Simulation summary

formula; symmetry; case; theory; remark; result
NH₂/H-terminated AlN(10-10), with one NH₂ per surface Al and one H per surface N; -; "reaction N-H* + N-AlCl2* → (N)2AlCl* + HCl (later ligand exchange; following N-H* + AlCl3 → N-AlCl2* + HCl; the grafted Al is bonded to one N and two NH2 of the surface), lateral cell area of 0.93 nm²"; HSE06-D3(BJ)//r2SCAN+rVV10; "not checked against measurements; may be largely strain; other bonds change too"; "reaction energy with products at infinite separation 3.25 eV; ΔE_rxn (adsorbed products, before desorption) 1.58 eV; energy required to desorb the gaseous product 1.67 eV"
the gas-phase dissociative electron attachment e⁻ + CH2FCF3 → CF3CH2⁻ + F; -; parent molecule: 1,1,1,2-tetrafluoroethane; ωB97M-V//ωB97X-D3(BJ); not checked against measurements; thermodynamic threshold (T = 0 K) 3.24 eV
non-crystalline In–Ga–Zn oxide with [In]:[Ga]:[Zn] = 1:1:2; -; "O atom (bonded to 1 In and 3 Zn; 3.73 Å from the defect) at an O vacancy (charge 0; the missing O was bonded to 1 In, 1 Ga and 2 Zn; nearest metals Ga at 1.7 Å, Zn at 1.7 Å, In at 1.8 Å, Zn at 2.3 Å and In at 3.4 Å)"; HSE06 on r2SCAN geometries; "such values missed their lab check; a learned potential made the glass"; ¹⁷O quadrupole coupling constant (C_Q) -2.94 MHz
Al(Me-amd)(C₂H₅)₂* → Al(C₂H₅)₂* + Me-amd* on Al/Sc-terminated Al₃Sc(111); -; Me-amd: N,N'-dimethylacetamidinate; RPBE//rev-vdW-DF2; the reactant is unbound in this method, so this means little; activation energy (Ea) relative to the adsorbed reactant state 0.13 eV
BH* → B* + H* on F-precovered Mo(110) (10.7 F/nm²); -; lateral cell area: 1.12 nm²; RPBE//rev-vdW-DF2; "the layer has a lower arrangement that the search missed; the barrier may be too high, as the path starts above the reactants' lowest state"; "ETS − E(separately adsorbed products) 0.55 eV; TS energy shift, covered minus clean surface, gas-referenced 0.60 eV"
Mo(NMe2)4 adsorbed on hydroxylated monoclinic ZrO2(-111), with 4.5 bridging OH per nm²; -; coverage 0.75 per nm², intact; rev-vdW-DF2//r2SCAN+rVV10; "not checked against measurements; at best metastable, as a reacted form is lower in r2SCAN+rVV10; a bond of the surface opens"; adsorption energy E_ads (negative = exothermic) -1.17 eV
B19 RhMo; -; -; RPBE + Boltzmann transport; "the same calculation in r2SCAN missed its lab check; the phonons aren't converged; the lattice has imaginary phonons at 295 K in one or more functionals"; "ρph along the a axis at 295 K 14.5 μΩ cm; electron-phonon resistivity at 295 K along [010] 11.9 μΩ cm; ρc(295 K), phonon-limited 13.6 μΩ cm; orientationally averaged phonon-limited resistivity at 295 K 13.2 μΩ cm"
amorphous phase of SiO₂; -; one H2O molecule, deepest energy well in a single cell, centered 2.69 Å from the closest atom of the undisturbed matrix, with a closest contact of 2.06 Å between H and O; r2SCAN+rVV10; "not checked against measurements; a learned potential made the glass"; "ΔE_sol (free gas → dissolved state, negative if exothermic) -0.49 eV; change in zero-point energy on dissolution 0.07 eV"
amorphous phase of HfO₂; -; reaction Hf-O + NH3 → Hf-NH2 + H-O of one molecule with one Hf-O bond, lowest obtained in a survey of bonds of the same type; r2SCAN on r2SCAN+rVV10 geometries; "barely checked against measurements; a learned potential made the glass; probably about 0.2 eV too low, to judge by coupled cluster on molecules; the search is unsure in glasses with a metal; the attacked bond doesn't fully break"; TS energy (relative to the isolated molecule and bare glass) 0.39 eV
c-Si; -; Mn interstitial; r2SCAN; a lower state may be missing; "number of unpaired spins in charge state +2 5; number of unpaired spins in charge state +1 4; number of unpaired spins in charge state 0 3; local magnetic moment on the Mn atom in charge state +2, within its PAW sphere 3.82 μ_B; local magnetic moment on the Mn atom in charge state +1, within its PAW sphere 3.31 μ_B; local magnetic moment on the Mn atom in charge state 0, within its PAW sphere 2.90 μ_B"
θ-CuAl₂ symmetric tilt grain boundary (101)[010] with substitutional Mn on Cu sites; -; solute coverage 1.08 atoms/nm²; LDA + Landauer transport; "the same calculation in r2SCAN missed its lab check on pure metals' clean boundaries; a lower structure of the clean boundary exists; the solute hardly binds there; the solute's site lies off the boundary plane; what a magnetic solute adds depends strongly on the functional; the functionals differ on the solute's moment; may not be converged"; "AR_↑ 1.40 fΩ m²; spin-resolved specific resistance (spin down) 1.64 fΩ m²"
Ir; Fm-3m; substrate-free layer, 0.67 nm thick, parallel to the (111) plane, 3 atomic planes, ordered array of 7.8 Cl adatoms per nm² on the upper surface, at 300 K, current flow in the [1-21] direction; PBEsol on rescaled r2SCAN geometries; "not checked against measurements; the adsorbed atoms are so close that they probably repel and overlap"; "G_ball/W 14.3 G₀/nm; ballistic electrical conductance divided by cross-section area 1.67 ×10¹⁵ S/m²; Sharvin conductance per unit area relative to the bulk value 0.823; conductivity relative to bulk at the same constant relaxation time 0.613; ballistic conductance normalised by that of the bare film for the same transport direction 0.802"
electron-impact dissociative attachment of SbOCl gas forming SbO and Cl⁻; -; -; r2SCAN-D4//ωB97X-D3(BJ); not checked against measurements; thermodynamic threshold (T = 0 K) -0.08 eV
reaction Mg(NH₂)(g) + e⁻ → Mg(g) + NH₂⁺(g) + 2e⁻; -; -; CCSD(T)//ωB97X-D3(BJ); not checked against measurements; thermodynamic threshold (T = 0 K) 13.05 eV
gas-phase ion-pair formation e⁻ + C4F10 → n-C3F7⁻ + CF3⁺ + e⁻; -; parent molecule: decafluorobutane; ωB97M-V//ωB97X-D3(BJ); not checked against measurements; thermodynamic threshold (T = 0 K) 10.80 eV
reaction Ru(C2H5)Cp(CO)2* → RuCp(CO)2* + C2H5* on Ru(0001) precovered with 3.1 C2H5 per nm²; -; lateral cell area: 1.59 nm²; rev-vdW-DF2; "this method missed its lab check on clean surfaces' barriers; the barrier may be too high, as the path starts above the reactants' lowest state"; "activation energy (Ea) relative to the adsorbed reactant state 0.89 eV; ETS relative to the gas-phase reactant -1.84 eV; TS energy shift, covered minus clean surface, gas-referenced 0.53 eV"